Simulation summary

Compound & Space group & Case & Functional & Remark & Result \\
\hline
aqueous oxidation of the Si-H bond of Si(OSiH3)3-H (a cluster model of silicon's native oxide) by H2O2 with H3O⁺ & - & 3 further explicit waters, etchant at 1 mol/L, its parts already together, a second alternative to the lowest path found, multistep oxidation & LC-ωPBE-D3(BJ)/SMD//B3LYP-D4 & this method missed its lab check & Δ‡G at 25 °C (greatest increase from the reactants or any preceding local minimum) 155.3 kJ mol⁻¹ \\
bare tetragonal SrTiO3(001), TiO2-ended & - & etch step *Ti + *OH + HCl(g) → *Ti-Cl + H2O(g) (HCl turning OH into H2O, with its Cl going to Ti; once the site has reacted with 1 HCl), 1.21 nm² cell & transition-state theory on HSE06-D3(BJ)//r2SCAN+rVV10 & not checked against measurements; a barrierless path may exist; the barrier may be largely the molecule's release from another site; the products lie above the transition state & common logarithm of the elementary-step rate constant in s⁻¹ at 25 °C, referenced to the adsorbed state 5.6; common logarithm of the elementary-step rate constant in s⁻¹ at 250 °C, referenced to the adsorbed state 8.8; common logarithm of the elementary-step rate constant in s⁻¹ at 600 °C, referenced to the adsorbed state 10.5 \\
tetragonal (P42/nmc) Hf0.75Zr0.25O2 with Ga on 6.25% of the cation sites and compensating vacancies on 1.56% of the O sites & - & stress-free, one quasi-random Hf23Zr7Ga2O63 cell & HSE06 & not checked against measurements; the tetragonal cell is distorted, and is tetragonal only on average & calculated band-gap energy (counting any defect levels) 5.79 eV \\
a-InGaZnO (In:Ga:Zn = 4:2:3) & - & O atom (bonded to 2 In, 1 Ga and 1 Zn at 1.97 to 2.20 Å), no defects, quench #6 & r2SCAN & such values missed their lab check; a learned potential made the glass & ¹⁷O quadrupole coupling constant (C_Q) -2.33 MHz; asymmetry parameter of the nuclear quadrupole interaction 0.41 \\
carbon-depositing step CCN* → CN* + C* on mixed aluminum/scandium-terminated Al3Sc(111) & - & - & harmonic transition-state theory on RPBE//rev-vdW-DF2 & an adsorbed atom has sunk below the surface; the surface itself rearranges & log₁₀(k_−1/s⁻¹), reverse step, per site with θ = 1 for each reacting adsorbate, T = 300 °C 2.2 \\
one N atom replacing one O atom in amorphous In-Zn oxide (In:Zn atomic ratio 5:1) & - & O site, originally CN = 3 with r(O–In) = 2.06, 2.13, 2.24 Å & HSE06 & a learned potential made the glass; not checked against measurements, and a related check on crystals missed; a single hole may be bound too weakly; one site in one model; includes a lasting rearrangement of the glass & effective correlation energy U -0.09 eV \\
amorphous InZnO_x (In/Zn = 1/1) & - & O atom (bonded to 2 In and 2 Zn; 2.72 Å from the defect) at an O vacancy holding two H (charge +2; as one H on metal and a hydroxyl; the missing O was bonded to 2 In and 1 Zn; nearest metals Zn at 1.9 Å, In at 2.0 Å, In at 2.3 Å, In at 3.2 Å and In at 3.4 Å) & r2SCAN & not checked against measurements; a learned potential made the glass; without the cell's charged background, about 0.2 eV higher per unit of positive charge; with the core hole its sign may differ & initial-state O 1s core-level binding energy shift relative to the O average in the defect-free film 0.36 eV; defect-induced initial-state shift in the O 1s binding energy of the same atom 0.19 eV \\
α-cristobalite SiO2(101) surface with 4.9 single silanols/nm² & - & etch step (*O)SiF3 + HCl(g) → *OH + SiClF3(g) (HCl breaking the last Si-O back bond), lateral cell size: 1.63 nm² & RPBE//r2SCAN+rVV10 & r2SCAN+rVV10 missed its lab check on barriers & barrier height ΔE‡ above the adsorbed pre-reaction complex 1.30 eV; ΔE‡ measured from the separated reactants 1.25 eV; reverse barrier from the adsorbed products 0.91 eV \\
decomposition of surface-bound HCO to surface-bound CO and hydrogen adatom on Rh(211) & - & - & RPBE//rev-vdW-DF2 & - & Ea from the adsorbed reactant 0.05 eV \\
rutile GeO2 & P42/mnm & Ta on Ge's site, with the pure elements as reservoirs & HSE06 & a hybrid suits this metal reservoir poorly; not checked against measurements & formation energy ΔEf with the Fermi level at the center of the bandgap -3.89 eV; favoured charge state with the Fermi energy at the middle of the band gap 1 e; E_form at the VBM (q = +1) -5.79 eV; E_form at the VBM (q = 0) -2.15 eV \\
Si dangling bond (backed by two Si and one Ge) with added F near the interface of HfO2/SiO2 on Si0.75Ge0.25(001) strained to Si & - & distance into Si0.75Ge0.25 from interface 1: 0.5 Å (upper (001) face of Si0.75Ge0.25, SiO2 overlayer) & HSE06 & one site in one model; the site was built around H, so may be tight; a lower structure may be missing; not checked against measurements & energy required to remove the F atom to a free neutral atom at fixed defect charge 0 5.69 eV; binding energy relative to an isolated F atom (positive if bound) with the Fermi level at the valence band maximum of Si0.75Ge0.25 5.69 eV; E_bind(F) (isolated-atom reference, exothermic positive, EF at midgap of Si0.75Ge0.25) 5.69 eV; E_bind(F) (isolated-atom reference, exothermic positive, EF = E_CBM of Si0.75Ge0.25) 5.34 eV \\
TiN(111) with a complete O monolayer at the would-be N positions and 1/3 ML of H bound to O & - & Hf atom (bonded to 4 O, and to O of the surface) of intact adsorbed Hf(OMe)4, adsorbed at a surface density of 1.08 × 10¹⁴ per cm² & r2SCAN ΔSCF on r2SCAN+rVV10 geometries & not checked against measurements; an idealized termination; less sure for a transition metal in a compound & initial-state part of the Hf 4f7/2 shift (relative to Hf bonded to 4 O in gaseous Hf(OMe)4, after adding the adsorbate-free surface's work function) 0.92 eV \\